β-Ga2O3 (space group C2/m), interstitial Fe, charge +3, 5 unpaired electrons by PBEsol (remark: rough, as a distortion around the defect is nearly unstable) → stretching force constant between iron and each of its 2 nearest oxygen atoms 13.1 eV/Å², spring constant for stretching between iron and the 3rd closest oxygen atom 7.5 eV/Å², bond-stretching force constant k between Fe and its 4th closest O atom 2.0 eV/Å², bond-stretching force constant k between Fe and its 5th through 6th closest O atoms -0.5 eV/Å²